Simulation summary

When the reaction O-InEt2* + O3 → O-InEt(OOOEt)* (oxidant's insertion; following O-H* + InEt3 → O-InEt2* + C2H6; the grafted In is bonded to one O and one OH of the surface) on silanol-terminated SiO2(101) in the α-cristobalite structure, α_OH = 4.9 OH/nm² (single silanols only) (slab model with a 1.63 nm² lateral cell) is calculated with ωB97M-V//r2SCAN+rVV10 (remark: not checked against measurements; its electronic state is in doubt; one determinant describes ozone poorly), the transition-state energy (relative to the separated reactants) is -0.71 eV and the reverse barrier is 2.66 eV.

When a Zn atom (bonded to 4 O; 3.97 Å from the defect) at an O vacancy with one H 2.6 Å away (charge -1; as H on metal; the missing O was bonded to 2 In and 1 Zn; the metals nearest to the vacant site are Zn at 1.7 Å, In at 1.7 Å, In at 1.9 Å, In at 3.2 Å and Zn at 3.7 Å) in a-InZnO (In:Zn = 1:2) is calculated with HSE06 on r2SCAN geometries (remark: such values missed their lab check; a learned potential made the glass; metals trap two of the electrons, and in HSE06 such forms are almost never as stable as charge +1), the quadrupole coupling C_Q of ⁶⁷Zn is 17.0 MHz.

When an O atom (bonded to 2 In and 2 Ga; 3.38 Å from the defect) at an O vacancy (charge +2; the missing O was bonded to 2 In and 1 Ga; nearest metals Ga at 1.7 Å, In at 2.1 Å, In at 2.3 Å, In at 3.2 Å and Ga at 3.3 Å) in amorphous phase of In-Ga-Zn-O with 3:1:1 cation stoichiometry is calculated with HSE06 on r2SCAN geometries (remark: such values missed their lab check; a learned potential made the glass), the quadrupole coupling C_Q of ¹⁷O is -2.66 MHz.

When CH3CH(CH3)NCHCH3 surface species on a NiAl(100) slab with aluminum termination is calculated with RPBE//rev-vdW-DF2 (remark: the same calculation in rev-vdW-DF2 missed its lab check), the adsorption energy (negative if bound) is -1.11 eV and the formation energy (against CH4(g), NH3(g) and H2(g)) is 4.12 eV.

We ran HSE06 (partly with r2SCAN force constants) + T-matrix and Boltzmann transport on Ru on the Al site in aluminium nitride (AlN) (defect conc. 1E20/cm3, q = -2, 3 unpaired e⁻, excl. free-carrier scattering) (remark: the same calculation in r2SCAN missed its lab check on dopants that give free carriers; the defect's scattering is probably a little low; leaves out scattering by the defect's spin or reorientation) and found that its mean phonon-defect scattering rate from the force-constant change alone (2 THz) is 0.73 ns⁻¹, its mean phonon-defect scattering rate from the force-constant change alone (3 THz) is 4.5 ns⁻¹, its mean phonon-defect scattering rate from the force-constant change alone (4 THz) is 33 ns⁻¹, its mean phonon-defect scattering rate from the force-constant change alone (6 THz) is 140 ns⁻¹, its mean phonon-defect scattering rate from the force-constant change alone (8 THz) is 150 ns⁻¹ and its mean phonon-defect scattering rate from the force-constant change alone (12 THz) is 150 ns⁻¹.

We ran LAK on r2SCAN geometries on an O atom (bonded to 4 In at 2.17 to 2.46 Å) in In2O3 in the amorphous phase (quenched structure 7, no defects) (remark: such values missed their lab check; a learned potential made the glass) and found that its quadrupole coupling C_Q of ¹⁷O is 3.12 MHz.

When a surface Hf atom (bonded to 6 O; 0.8 Å below the adsorbate-free surface's top heavy atom) beside intact adsorbed C2H4 on bare monoclinic HfO2(001) (coverage 0.95 per nm²) is calculated with HSE06 ΔSCF on r2SCAN+rVV10 geometries (remark: its lab check passed, but had no case like this; the surface is metastable, as it has a lower form; its calibration, in a metal, may not carry over; a bond of the surface opens; less sure for a transition metal in a compound), the core-level Hf 4f7/2 binding energy (from the vacuum level of the adsorbate-free surface, calibrated to one measured line) is 22.17 eV.

We ran hybrid DFT (HSE06) on C on Si's site near the interface of nitrided SiO2 on the polar faces of 4H-SiC (3.9 Å into the 4H-SiC from interface 2, the C face, (000-1), of 4H-SiC against nitrided SiO2, at a site bonded to 4 C) (remark: one site in one model; a metastable level; this method missed its lab check) and found that its transition level above valence band of 4H-SiC (-1/-2) is 3.02 eV, its transition level below conduction band of 4H-SiC (-1/-2) is 0.12 eV, its transition level above valence band of amorphous SiO2 (-1/-2) is 5.33 eV and its transition level below conduction band of amorphous SiO2 (-1/-2) is 2.14 eV.

We ran LAK on r2SCAN geometries on an O atom (bonded to 4 In at 2.08 to 2.37 Å) in a-InZnO (In:Zn = 5:1) (quenched structure 4, no defects) (remark: such values missed their lab check; a learned potential made the glass) and found that its quadrupole coupling C_Q of ¹⁷O is 3.05 MHz.

When a metal with a share of the trapped electrons at an O vacancy holding one H (charge -1; with two electrons trapped on metals) in amorphous phase of In-Ga-Zn-O with 4:1:1 cation stoichiometry is calculated with LAK ΔSCF on r2SCAN geometries (remark: not checked against measurements; a learned potential made the glass; without the cell's charged background, about 0.2 eV higher per unit of positive charge; most sites may ionize in a larger cell; some sites aren't minima in HSE06; some sites include a lasting rearrangement of the glass; most sites are probably less stable than at charge +1), the core-level Ga 2p binding-energy shift (relative to its element's mean in the defect-free film, mean over 9 sites where that is Ga) is -0.43 eV, the core-level Ga 2p binding-energy shift (relative to its element's mean in the defect-free film, lowest of 9 sites where that is Ga) is -0.69 eV, the core-level Ga 2p binding-energy shift (relative to its element's mean in the defect-free film, highest of 9 sites where that is Ga) is -0.08 eV, the core-level In 3d binding-energy shift (relative to its element's mean in the defect-free film, mean over 33 sites where that is In) is -0.28 eV, the core-level In 3d binding-energy shift (relative to its element's mean in the defect-free film, lowest of 33 sites where that is In) is -0.82 eV and the core-level In 3d binding-energy shift (relative to its element's mean in the defect-free film, highest of 33 sites where that is In) is 0.27 eV.

When the recoil ejection of CuI from the surface of I/Cu(111) at a coverage of 6.1 atoms/nm² (kick along the outward normal to the group CuI as a whole with ligands that it shared with its neighbours, which has 9 Cu-Cu and 2 I-Cu bonds to the surface and whose Cu lies 2.22 Å below the highest atom, 0.66 nm² cell at 0 K) is calculated with DFT (r2SCAN), the mean length of its Cu-Cu bonds to the surface (before the kick) is 2.52 Å, the mean length of its I-Cu bonds to the surface (before the kick) is 2.66 Å, the Cu-I bond length within the group (before the kick) is 2.66 Å, the total Bader charge of the group (before the kick) is -0.20 e, the Bader charge of the kicked Cu (before the kick) is 0.08 e and the mean Bader charge of the Cu bonded to it (before the kick) is 0.06 e.

We ran LAK on r2SCAN geometries on an O atom (bonded to 3 In and 1 Zn; 3.75 Å from the defect) at interstitial H (charge -1; as a hydroxyl; nearest metals Zn at 2.5 Å, Zn at 2.5 Å, In at 2.6 Å, In at 2.9 Å and In at 3.1 Å) in a-InZnO (In:Zn = 1:1) (remark: such values missed their lab check; a learned potential made the glass; it may ionize in a larger cell; metals trap two of the electrons, and in HSE06 such forms are almost never as stable as charge +1; includes a lasting rearrangement of the glass) and found that its quadrupole coupling C_Q of ¹⁷O is -3.07 MHz.

When gaseous MoCl (name: molybdenum monochloride) is calculated with G0W0@ωB97X-D3(BJ)//ωB97X-D3(BJ) (remark: not checked against measurements), the binding energy of occupied level 7 (counted from the highest, with levels of like energy grouped) is 12.0 eV and the binding energy of occupied level 8 (counted from the highest, with levels of like energy grouped) is 23.3 eV.

We ran PBEsol on r2SCAN geometries on an Mo atom dissolved interstitially in amorphous Na2Si2O5 (net charge +2, Fermi energy at midgap, cell average over ground-state sites) (remark: not checked against measurements; a learned potential made the glass) and found that its solution energy (against bulk Mo) is 3.05 eV and its solution energy (against a free Mo atom) is -4.07 eV.

We ran r2SCAN+rVV10 on a loss peak (mostly the scissor of NH2 bonded to Si) in the infrared difference spectrum (after less before, reacting groups only, field normal to the surface, 20 cm-1 line width) of the step N-H* + HfCl4 → N-HfCl3* + HCl on β-Si3N4(10-10) with 4.5 NH2 and 4.5 NH per nm² (1.3 nm² cell) (remark: not checked against measurements; the product may have lower forms) and found that its infrared intensity lost (per cell, as that of one line of the same height) is 81 km/mol.

We ran r2SCAN-D4//ωB97X-D3(BJ) on gas-phase ligand exchange between Si(OCH3)4 and Zn(C2H5)2 to form Si(CH2CH3)(OCH3)3 and Zn(C2H5)(CH3O) (remark: not checked against measurements) and found that its activation enthalpy at 298 K (from separated reactants, singlet path) is 65.5 kJ/mol.

We ran hybrid DFT (HSE06) on vanadium on the Al site in luzonite-type Ga3AlAs4 (ordered alloy, chemical potentials referenced to the elemental phases) (remark: a hybrid suits this metal reservoir poorly; not checked against measurements) and found that its formation energy with Fermi level in mid gap is 0.58 eV, its most stable charge with Fermi level in mid gap is 0.00 e, its formation energy with Fermi level at valence band top (charge 0) is 0.58 eV and its formation energy with Fermi level at valence band top (charge -1) is 1.95 eV.

We ran LAK ΔSCF on r2SCAN geometries on an In atom (neighbours O at 2.05, 2.15, 2.35 and 2.47 Å; H at 1.69 Å; nearest metal Ga at 3.12 Å; 1.69 Å from the defect) at an O vacancy holding one H (charge -1; as H on metal; the missing O was bonded to 2 In and 2 Ga; nearest metals Ga at 1.6 Å, Ga at 1.7 Å, In at 2.5 Å, In at 2.9 Å and In at 3.5 Å) in amorphous phase of In-Ga-Zn-O with 3:2:1 cation stoichiometry (remark: not checked against measurements; a learned potential made the glass; metals trap two of the electrons, and in HSE06 such forms are almost never as stable as charge +1; includes a lasting rearrangement of the glass; without the cell's charged background, about 0.2 eV higher per unit of positive charge) and found that its core-level In 3d binding-energy shift (relative to its element's mean in the defect-free film) is -0.09 eV.

When Cs adatom on free-standing 1H-phase MoS2 monolayer with three missing S columns about a single ring is calculated with r2SCAN+rVV10 (remark: this method missed its lab check), the binding energy (at its deepest site, against the free atom, positive if bound) is 3.66 eV, the energy relative to the free atom (at the transition state for passing through) is 2.42 eV, the energy relative to bulk Cs (at its deepest site) is -2.89 eV, the energy relative to bulk Cs (at the transition state for passing through) is 3.20 eV, the energy relative to an adatom on the pristine sheet (at its deepest site) is -1.49 eV and the energy relative to an adatom on the pristine sheet (at the transition state for passing through) is 4.60 eV.

We ran DFT (PBEsol) on the rearranged defect that replaces one Si with N in palladium monosilicide (PdSi) [Pnma] (remark: not checked against measurements; may depend on the cell's size) and found that its formation energy relative to that of off-center N on Si's site is -0.69 eV.

We ran HSE06-D3(BJ)//r2SCAN+rVV10 on the etch step (*Ge)2GeCl2 + HF(g) → (*Ge)GeCl2F + *GeH (HF breaking the Ge-Ge back bond; once the site has reacted with 1 Cl2) on (2×1) Ge(100) with one chlorine atom chemisorbed on each atom of the surface dimers (simulation box with 1.28 nm² in-plane area) (remark: r2SCAN+rVV10 missed its lab check on barriers; includes the strain of a crowded layer) and found that its activation barrier (from the adsorbed state) is 1.11 eV, its transition-state energy (relative to the separated reactants) is 0.87 eV, its reverse barrier is 1.45 eV and its overall barrier (largest rise from any state to a later one) is 1.11 eV.

We ran RPBE on r2SCAN geometries on Cd on the Si site in rhodium monosilicide (RhSi) [Pnma] (remark: not checked against measurements) and found that its solution energy (against bulk Cd and bulk Si) is 2.65 eV.

We ran DFT (r2SCAN) on a complex of a H interstitial and C on the O site in hafnium zirconate (HfZrO4) [Pc] (O position, neighbour shell 2 Hf + 2 Zr averaging 2.19 Å, spin moment 1 μB at q = 0, 0 μB at q = -1, metastable at q = 0) (remark: one charge is never the lowest (negative U); this method missed its lab check) and found that its transition level above valence band (0/-1) is 1.79 eV and its transition level below conduction band (0/-1) is 2.68 eV.

We ran DFT (PBEsol) on Sn-doped layered hexagonal Zn0.67Mg0.33O with charge-compensating cation vacancies (Sn on 4.17%, vacancies on 4.17% of cation sites), layers held flat (fully relaxed Zn28Mg16Sn2O48 supercell, one special quasi-random structure) (remark: not checked against measurements) and found that its energy relative to the wurtzite phase is 19.7 meV per formula unit.